{"formula": "Ru(0001) (clean) vs. a-HfO₂ (6.7 OH nm⁻²)", "case": "initial uptake of (cyclopentadienyl)tris(dimethylamido)hafnium after the inhibitor (dimethylamino)trimethylsilane (100 Pa; a layer with a one-molecule gap in each cell wherever it stays), precursor partial pressure 10 Pa", "xc": "transition-state theory on r2SCAN+rVV10 (no better than guessing on published processes)", "remark": "this method missed its lab check on sticking probabilities; first steps on ideal surfaces, not a film's selectivity; one patch of a glass that a learned potential made; this approach missed its lab check on selectivity; uptake on HfO2 is rough", "log10 of the uptake selectivity for Ru(0001) over HfO₂ (ratio of rates) at 150 °C": 7.5, "log10 of the uptake selectivity for Ru(0001) over HfO₂ (ratio of rates) at 250 °C": 8.2}